DFT results

Formula, Space group, Case, Method, Remark, Result
Bi2ZnSr6, "P-62m, #189", -, GGA-PBEsol, without LO-TO splitting, highest-frequency Γ mode without LO–TO splitting 130 cm-1
Ga6Mn5, "Immm, #71", "(010) face, 9.2 Å film", r²SCAN, -, DOS within ~0.2 eV of E_F 0.518 states/eV per atom; spin polarisation near the Fermi level -40.73 %; largest on-site spin moment 4.152 Bohr magnetons